Simulation summary

rVV10 gives a sheet of Mo2SSeTe2 (Cm) (3 layers) (remark: doubtful) a mean electron mass of 0.73 m_e.